- HfGeO₄ (space group P4/nbm), (1 0 0) face, film thickness 7.6 Å: TASK IP 7.79 eV
- Cu2InAlTe4 (space group I-4), (100) surface, 9.1 Å film: r²SCAN+D4 IP 4.86 eV
- GaAlSe₃ (space group C2/m), 2D sheet, 1L: PBEsol+D3(BJ) IP 6.22 eV
- trirutile ZnTa₂O₆, (0 0 1) face, film thickness 4.6 Å: AM05 IP 7.87 eV